Computed values

Q: What does PBEsol give for Hg8SeTe7 (P-4m2, no. 115)?
A: The formation energy per atom is -0.2 eV/atom.

Q: What does TM give for Zr4ZnGa (I422)?
A: The N(E) within ~0.2 eV of EF is 0.890 states/eV per atom.

Q: What does HSE06 give for LaPtZn2 (R3m, no. 160)?
A: The N(E) within ~0.2 eV of EF is 0.542 states/eV per atom and the average Fermi velocity is 4.838 10⁵ m/s.

Task: estimate the PET-OMAD-S+D3(BJ) (machine-learned potential) result for ZnS (P3m1, no. 156) (-1.5% equibiaxial strain in (10-10), other strain components zero).
Answer: E(ε) − E(0) 5.087 meV atom⁻¹ and mean biaxial stress (tension positive) -3.013 GPa